At the MACE-MPA-0 (machine-learned potential) level, Ti3HfN4 [P-6m2] shows a formation energy of -1.72 eV per atom.